DFT results

PBEsol gives AlGaPSb (P2221, No. 17) a conduction-band effective mass of 0.10 m_e.